protolytic elimination of CH3OH from Hf(CH3O)4 + PH3 to form Hf(CH3O)3(PH2) in the gas phase
functional: ωB97X-D3(BJ)
Hf-P distance (new bond, first product): 2.60 angstrom
Mayer's bond order for the new hafnium-phosphorus bond in the first-listed product: 0.94
Hf Hirshfeld charge (first product): 0.78 e
length of the newly formed H–O bond in the second product: 0.96 angstrom
MBO of the newly formed H–O bond in product 2: 0.98